Simulation summary

When silver replacing zirconium (AgZr) in Ruddlesden-Popper Ba₂ZrO₄ [I4/mmm] (1/5 substitution) is calculated with PBEsol, the energy of substitution is 11.09 eV.